| formula | space group | system | functional | remark | E_vac − EF [eV] |
|---|---|---|---|---|---|
| Sn1 Yb1 Zn1(101̄0) surface | P6₃mc, #186 | 4.0 Å thick layer | SOGGA | - | 3.66 |
| C1 Sb2 Ta2 | R3̄m, #166 | free-standing 2D crystal, thickness of 2 layers | MS-B86bl | doubtful | 4.35 |